DFT results

With r2SCAN meta-GGA, we obtain for LiMoN2 [P63/mmc] a spin polarisation of the current, negative for the minority spin of -9 %, a lowest plasma frequency of any direction of 3.14 eV, a highest plasma frequency of any direction of 4.66 eV, a resistivity times mean free path of 10.0 10⁻¹⁶ Ω m², a resistivity times mean free path, along the best axis of 8.0 10⁻¹⁶ Ω m² and a resistivity times mean free path, along the worst axis of 19.9 10⁻¹⁶ Ω m².

With r²SCAN+rVV10, we obtain for Li5Ir4H [P63/mmc] a spin polarisation of the current, negative for the minority spin of 0.00 %, a root-mean-square Fermi velocity of 6.95 10⁵ m/s, a lowest plasma frequency of any direction of 0.24 eV, a resistivity times mean free path of 9.0 10⁻¹⁶ Ω m², a resistivity times mean free path, along the best axis of 6.0 10⁻¹⁶ Ω m² and a highest plasma frequency of any direction of 8.46 eV.

Calculations on Y3GaN2 [P63/mmc] with r2SCAN meta-GGA yield a spin polarisation of the current, negative for the minority spin of 0.00 %, a lowest plasma frequency of any direction of 1.14 eV, a highest plasma frequency of any direction of 4.44 eV, a resistivity times mean free path of 19.9 10⁻¹⁶ Ω m², a resistivity times mean free path, along the best axis of 13.9 10⁻¹⁶ Ω m² and a resistivity times mean free path, along the worst axis of 151.9 10⁻¹⁶ Ω m².

Calculations on Bi<sub>3</sub>Te [P-3m1] with r²SCAN+rVV10 yield a spin polarisation of the current, negative for the minority spin of 0.00 %, a root-mean-square Fermi velocity of 5.68 10⁵ m/s, a lowest plasma frequency of any direction of 3.57 eV, a resistivity times mean free path of 22.1 10⁻¹⁶ Ω m², a resistivity times mean free path, along the best axis of 22.0 10⁻¹⁶ Ω m² and a resistivity times mean free path, along the worst axis of 22.3 10⁻¹⁶ Ω m².

Calculations on ordered Sr<sub>0.5</sub>Ca<sub>0.5</sub>Ga<sub>2</sub> [P6/mmm] with r2SCAN meta-GGA yield a spin polarisation of the current, negative for the minority spin of 0.00 %, a lowest plasma frequency of any direction of 2.91 eV, a highest plasma frequency of any direction of 4.40 eV, a resistivity times mean free path of 19.9 10⁻¹⁶ Ω m², a resistivity times mean free path, along the best axis of 16.5 10⁻¹⁶ Ω m² and a resistivity times mean free path, along the worst axis of 33.2 10⁻¹⁶ Ω m².

Calculations on CuS [F-43m] with r2SCAN meta-GGA yield a spin polarisation of the current, negative for the minority spin of 0.00 %, a lowest plasma frequency of any direction of 5.91 eV, a highest plasma frequency of any direction of 5.91 eV, a resistivity times mean free path of 7.8 10⁻¹⁶ Ω m², a resistivity times mean free path, along the best axis of 7.8 10⁻¹⁶ Ω m² and a resistivity times mean free path, along the worst axis of 7.8 10⁻¹⁶ Ω m².

With r2SCAN meta-GGA, we obtain for ordered Hf<sub>0.75</sub>Zr<sub>0.25</sub>N [Pm-3m] a spin polarisation of the current, negative for the minority spin of 0.00 %, a lowest plasma frequency of any direction of 8.91 eV, a highest plasma frequency of any direction of 8.91 eV, a resistivity times mean free path of 6.9 10⁻¹⁶ Ω m², a resistivity times mean free path, along the best axis of 6.9 10⁻¹⁶ Ω m² and a resistivity times mean free path, along the worst axis of 6.9 10⁻¹⁶ Ω m².

With r2SCAN meta-GGA, we obtain for NiP [P6<sub>3</sub>/mmc] a spin polarisation of the current, negative for the minority spin of 0.00 %, a lowest plasma frequency of any direction of 6.32 eV, a highest plasma frequency of any direction of 7.18 eV, a resistivity times mean free path of 9.1 10⁻¹⁶ Ω m², a resistivity times mean free path, along the best axis of 7.8 10⁻¹⁶ Ω m² and a resistivity times mean free path, along the worst axis of 10.0 10⁻¹⁶ Ω m².

Calculations on Ag<sub>2</sub>HgZn<sub>2</sub> [P4/mbm] with r²SCAN+rVV10 yield a spin polarisation of the current, negative for the minority spin of 0.00 %, a root-mean-square Fermi velocity of 11.50 10⁵ m/s, a lowest plasma frequency of any direction of 6.03 eV, a resistivity times mean free path of 16.3 10⁻¹⁶ Ω m², a resistivity times mean free path, along the best axis of 15.0 10⁻¹⁶ Ω m² and a resistivity times mean free path, along the worst axis of 16.9 10⁻¹⁶ Ω m².

Calculations on In5SbTe4 [I4/mmm] with r²SCAN+rVV10 yield a spin polarisation of the current, negative for the minority spin of 0.00 %, a root-mean-square Fermi velocity of 10.65 10⁵ m/s, a lowest plasma frequency of any direction of 4.12 eV, a resistivity times mean free path of 16.2 10⁻¹⁶ Ω m², a resistivity times mean free path, along the best axis of 13.1 10⁻¹⁶ Ω m² and a resistivity times mean free path, along the worst axis of 31.7 10⁻¹⁶ Ω m².

With r2SCAN meta-GGA, we obtain for AlZn<sub>3</sub> [R-3m] a spin polarisation of the current, negative for the minority spin of 0.00 %, a lowest plasma frequency of any direction of 9.47 eV, a highest plasma frequency of any direction of 9.60 eV, a resistivity times mean free path of 7.8 10⁻¹⁶ Ω m², a resistivity times mean free path, along the best axis of 7.6 10⁻¹⁶ Ω m² and a resistivity times mean free path, along the worst axis of 8.2 10⁻¹⁶ Ω m².

With r²SCAN+rVV10, we obtain for BHgS [P-3m1] a spin polarisation of the current, negative for the minority spin of 0.00 %, a root-mean-square Fermi velocity of 5.04 10⁵ m/s, a lowest plasma frequency of any direction of 0.33 eV, a resistivity times mean free path of 148.8 10⁻¹⁶ Ω m², a resistivity times mean free path, along the best axis of 103.1 10⁻¹⁶ Ω m² and a plasma frequency along a of 1.83 eV.

With r²SCAN+rVV10, we obtain for ScHf3S6 [C2/m] a spin polarisation of the current, negative for the minority spin of 0.00 %, a root-mean-square Fermi velocity of 5.73 10⁵ m/s, a lowest plasma frequency of any direction of 3.20 eV, a resistivity times mean free path of 16.4 10⁻¹⁶ Ω m², a resistivity times mean free path, along the best axis of 13.4 10⁻¹⁶ Ω m² and a resistivity times mean free path, along the worst axis of 27.5 10⁻¹⁶ Ω m².

With r2SCAN meta-GGA, we obtain for AsSc<sub>3</sub>Se [R3m] a spin polarisation of the current, negative for the minority spin of -9 %, a lowest plasma frequency of any direction of 2.32 eV, a highest plasma frequency of any direction of 2.43 eV, a resistivity times mean free path of 30.4 10⁻¹⁶ Ω m², a resistivity times mean free path, along the best axis of 28.8 10⁻¹⁶ Ω m² and a resistivity times mean free path, along the worst axis of 34.2 10⁻¹⁶ Ω m².

Calculations on Ba2ScHfO6 [Fm-3m] with r2SCAN meta-GGA yield a spin polarisation of the current, negative for the minority spin of -100 %, a lowest plasma frequency of any direction of 1.97 eV, a highest plasma frequency of any direction of 1.97 eV, a resistivity times mean free path of 29.0 10⁻¹⁶ Ω m², a resistivity times mean free path, along the best axis of 29.0 10⁻¹⁶ Ω m² and a resistivity times mean free path, along the worst axis of 29.0 10⁻¹⁶ Ω m².

With r²SCAN+rVV10, we obtain for In<sub>3</sub>Se<sub>4</sub> [C2/m] a spin polarisation of the current, negative for the minority spin of 0.00 %, a root-mean-square Fermi velocity of 8.80 10⁵ m/s, a lowest plasma frequency of any direction of 1.89 eV, a resistivity times mean free path of 34.5 10⁻¹⁶ Ω m², a resistivity times mean free path, along the best axis of 24.9 10⁻¹⁶ Ω m² and a resistivity times mean free path, along the worst axis of 114.5 10⁻¹⁶ Ω m².

With r²SCAN+rVV10, we obtain for Lu2AsTe [P63/mmc] a spin polarisation of the current, negative for the minority spin of 0.00 %, a root-mean-square Fermi velocity of 5.76 10⁵ m/s, a lowest plasma frequency of any direction of 1.30 eV, a resistivity times mean free path of 21.0 10⁻¹⁶ Ω m², a resistivity times mean free path, along the best axis of 14.7 10⁻¹⁶ Ω m² and a resistivity times mean free path, along the worst axis of 148.2 10⁻¹⁶ Ω m².

With r2SCAN meta-GGA, we obtain for NbTi [Cmmm] a spin polarisation of the current, negative for the minority spin of 14 %, a lowest plasma frequency of any direction of 6.10 eV, a highest plasma frequency of any direction of 6.73 eV, a resistivity times mean free path of 6.0 10⁻¹⁶ Ω m², a resistivity times mean free path, along the best axis of 5.7 10⁻¹⁶ Ω m² and a resistivity times mean free path, along the worst axis of 6.4 10⁻¹⁶ Ω m².

Calculations on CuSb<sub>2</sub> [Fm-3m] with r²SCAN+rVV10 yield a spin polarisation of the current, negative for the minority spin of 0.00 %, a root-mean-square Fermi velocity of 13.80 10⁵ m/s, a lowest plasma frequency of any direction of 9.63 eV, a resistivity times mean free path of 7.5 10⁻¹⁶ Ω m², a resistivity times mean free path, along the best axis of 7.5 10⁻¹⁶ Ω m² and a resistivity times mean free path, along the worst axis of 7.5 10⁻¹⁶ Ω m².

Calculations on Ca<sub>3</sub>IrN<sub>3</sub> [Cmcm] with r2SCAN meta-GGA yield a spin polarisation of the current, negative for the minority spin of 0.00 %, a lowest plasma frequency of any direction of 0.69 eV, a highest plasma frequency of any direction of 1.78 eV, a resistivity times mean free path of 41.9 10⁻¹⁶ Ω m², a resistivity times mean free path, along the best axis of 29.5 10⁻¹⁶ Ω m² and a resistivity times mean free path, along the worst axis of 167.0 10⁻¹⁶ Ω m².

Calculations on Cu<sub>2</sub>Te [P-3m1] with r²SCAN+D4 yield a spin polarisation of the current, negative for the minority spin of 0.00 %, a root-mean-square Fermi velocity of 7.88 10⁵ m/s, a plasma frequency along a of 6.14 eV, a plasma frequency along b of 6.14 eV, a plasma frequency along c of 6.62 eV and a lowest plasma frequency of any direction of 6.14 eV.

With r²SCAN+rVV10, we obtain for ordered AgSe<sub>0.5</sub>S<sub>0.5</sub> [P-4m2] a spin polarisation of the current, negative for the minority spin of 0.00 %, a root-mean-square Fermi velocity of 4.54 10⁵ m/s, a lowest plasma frequency of any direction of 3.78 eV, a resistivity times mean free path of 12.5 10⁻¹⁶ Ω m², a resistivity times mean free path, along the best axis of 11.2 10⁻¹⁶ Ω m² and a resistivity times mean free path, along the worst axis of 16.5 10⁻¹⁶ Ω m².

With r2SCAN meta-GGA, we obtain for F<sub>6</sub>Nb<sub>3</sub>O<sub>6</sub>Si [Im-3m] a spin polarisation of the current, negative for the minority spin of 0.00 %, a lowest plasma frequency of any direction of 2.69 eV, a highest plasma frequency of any direction of 2.69 eV, a resistivity times mean free path of 27.6 10⁻¹⁶ Ω m², a resistivity times mean free path, along the best axis of 27.6 10⁻¹⁶ Ω m² and a resistivity times mean free path, along the worst axis of 27.6 10⁻¹⁶ Ω m².

With r2SCAN meta-GGA, we obtain for Ag<sub>2</sub>Au [Immm] a spin polarisation of the current, negative for the minority spin of 0.00 %, a lowest plasma frequency of any direction of 7.98 eV, a highest plasma frequency of any direction of 8.40 eV, a resistivity times mean free path of 10.1 10⁻¹⁶ Ω m², a resistivity times mean free path, along the best axis of 9.7 10⁻¹⁶ Ω m² and a resistivity times mean free path, along the worst axis of 10.6 10⁻¹⁶ Ω m².

With r2SCAN meta-GGA, we obtain for Al15Si4 [I-43d] a spin polarisation of the current, negative for the minority spin of 0.00 %, a lowest plasma frequency of any direction of 6.00 eV, a highest plasma frequency of any direction of 6.00 eV, a resistivity times mean free path of 11.1 10⁻¹⁶ Ω m², a resistivity times mean free path, along the best axis of 11.1 10⁻¹⁶ Ω m² and a resistivity times mean free path, along the worst axis of 11.1 10⁻¹⁶ Ω m².

Calculations on Ta3C2S2 [R-3m] with r2SCAN meta-GGA yield a spin polarisation of the current, negative for the minority spin of 0.00 %, a lowest plasma frequency of any direction of 2.26 eV, a highest plasma frequency of any direction of 3.33 eV, a resistivity times mean free path of 18.8 10⁻¹⁶ Ω m², a resistivity times mean free path, along the best axis of 14.9 10⁻¹⁶ Ω m² and a resistivity times mean free path, along the worst axis of 40.0 10⁻¹⁶ Ω m².

Calculations on Au<sub>4</sub>GaPt<sub>2</sub> [Cmmm] with r2SCAN meta-GGA yield a spin polarisation of the current, negative for the minority spin of 0.00 %, a lowest plasma frequency of any direction of 2.52 eV, a highest plasma frequency of any direction of 4.69 eV, a resistivity times mean free path of 22.6 10⁻¹⁶ Ω m², a resistivity times mean free path, along the best axis of 15.2 10⁻¹⁶ Ω m² and a resistivity times mean free path, along the worst axis of 46.7 10⁻¹⁶ Ω m².

With r²SCAN+rVV10, we obtain for Dy<sub>6</sub>HfMgS<sub>3</sub>Sc<sub>2</sub>Se<sub>11</sub> [P2/m] a spin polarisation of the current, negative for the minority spin of 0.00 %, a root-mean-square Fermi velocity of 5.31 10⁵ m/s, a lowest plasma frequency of any direction of 0.26 eV, a resistivity times mean free path of 92.4 10⁻¹⁶ Ω m², a resistivity times mean free path, along the best axis of 31.7 10⁻¹⁶ Ω m² and a highest plasma frequency of 2.89 eV.

Calculations on C<sub>4</sub>OsSc<sub>3</sub> [Immm] with r²SCAN+rVV10 yield a spin polarisation of the current, negative for the minority spin of 0.00 %, a root-mean-square Fermi velocity of 4.51 10⁵ m/s, a lowest plasma frequency of any direction of 1.94 eV, a resistivity times mean free path of 18.2 10⁻¹⁶ Ω m², a resistivity times mean free path, along the best axis of 8.9 10⁻¹⁶ Ω m² and a resistivity times mean free path, along the worst axis of 55.7 10⁻¹⁶ Ω m².

With r2SCAN meta-GGA, we obtain for Cu<sub>3</sub>Ga<sub>3</sub>Mo [R-3m] a spin polarisation of the current, negative for the minority spin of 0.00 %, a lowest plasma frequency of any direction of 2.05 eV, a highest plasma frequency of any direction of 2.88 eV, a resistivity times mean free path of 28.2 10⁻¹⁶ Ω m², a resistivity times mean free path, along the best axis of 19.9 10⁻¹⁶ Ω m² and a resistivity times mean free path, along the worst axis of 35.6 10⁻¹⁶ Ω m².

Calculations on TaV5C3 [C2/m] with r2SCAN meta-GGA yield a spin polarisation of the current, negative for the minority spin of 0.00 %, a lowest plasma frequency of any direction of 3.26 eV, a highest plasma frequency of any direction of 3.85 eV, a resistivity times mean free path of 12.0 10⁻¹⁶ Ω m², a resistivity times mean free path, along the best axis of 10.6 10⁻¹⁶ Ω m² and a resistivity times mean free path, along the worst axis of 13.8 10⁻¹⁶ Ω m².

Calculations on HfScTe<sub>3</sub> [Imm2] with r2SCAN meta-GGA yield a spin polarisation of the current, negative for the minority spin of 0.00 %, a lowest plasma frequency of any direction of 2.21 eV, a highest plasma frequency of any direction of 3.92 eV, a resistivity times mean free path of 24.9 10⁻¹⁶ Ω m², a resistivity times mean free path, along the best axis of 17.0 10⁻¹⁶ Ω m² and a resistivity times mean free path, along the worst axis of 48.2 10⁻¹⁶ Ω m².